Calculated properties

Compound  System  Functional  Remark  Shortest bond length S-O [Å]  Longest bond length S-O [Å]  Bond length S-C [Å]  Height above the adsorbate-free surface's top heavy atom [Å]
hydroxylated anatase TiO2(001), with 4.7 terminal OH per nm²  S atom (in CH3O3S; bonded to 3 O and C) of reacted MeSO3H (split into CH3O3S (on Ti) and H (on O)), coverage 0.78 per nm²  r²SCAN+rVV10  the real surface's full reconstruction is left out; other products may be lower  1.45  1.48  1.76  1.2